1. AgCuIn4 (I422): MACE-MPA-0 (machine-learned potential) B_0 54 GPa
2. Al6AsP2Sb3 (P31m): MACE-MPA-0 (machine-learned potential) B_0 68 GPa